Simulation summary

Calculations on a Ga atom (neighbours O at 1.83, 1.87 and 1.88 Å; H at 1.66 Å; nearest metal Ga at 2.95 Å; 1.66 Å from the defect) at an O vacancy holding one H (charge 0; as H on metal; the missing O was bonded to 1 In, 1 Ga and 2 Zn; nearest metals Ga at 1.9 Å, Zn at 2.0 Å, In at 2.2 Å, Zn at 2.7 Å and Ga at 3.5 Å) in amorphous InGaZnO4 of low density (5.53 g/cm³) with DFT (r2SCAN) (remark: not checked against measurements; a learned potential made the glass; it may ionize in a larger cell; this method's Ga and In couplings were 30 to 70% too small in two measured radicals; the isotropic part lacks core polarization; this form is never the stable one in HSE06) yield an isotropic ⁶⁹Ga hyperfine coupling of 122 MHz, a principal ⁶⁹Ga hyperfine value (smallest in size) of 116 MHz, a principal ⁶⁹Ga hyperfine value (middle in size) of 116 MHz and a principal ⁶⁹Ga hyperfine value (largest in size) of 133 MHz.
Calculations on hydroxylated monoclinic HfO2(-111) (2.3 terminal OH and 2.3 bridging OH per nm²) with adsorbed BCl3 (coverage 0.76 per nm², intact) with r2SCAN+rVV10 (remark: a bond of the surface opens) yield a shortest bond from adsorbate Cl to surface Hf of 2.62 Å, a shortest bond from adsorbate B to surface O of 1.38 Å, a shortest hydrogen bond (O-H···Cl, from the surface's H to the acceptor) of 2.59 Å and a largest change in B-Cl bond length on adsorption of 0.305 Å.